{"formula": "Sc3AlGaN5", "sg": "Imm2", "case": "+1.5% biaxial strain in the (010) plane", "xc": "GGA-PBE", "remark": "doubtful", "average ε∞": 9.121, "orientationally averaged refractive index in the long-wavelength limit": 3.020}